Computed values

methylated amorphous SiO2 with 2.8 × 10¹⁴ Si-CH3/cm² and 1.4 × 10¹⁴ OH/cm² (SiOCH model), TaCl5 adsorbed on a full inhibitor layer of (dimethylamino)trimethylsilane (bound by SiMe3(NMe2) + H* → SiC3H9* + C2H7N; 0.7 per nm²), A = 1.45 nm² per cell by optB88-vdW//r²SCAN+rVV10 (remark: not checked against measurements; one patch of a glass that a learned potential made; the slab may have a lower form) → adsorption energy of the intact molecule, negative when bound -0.71 eV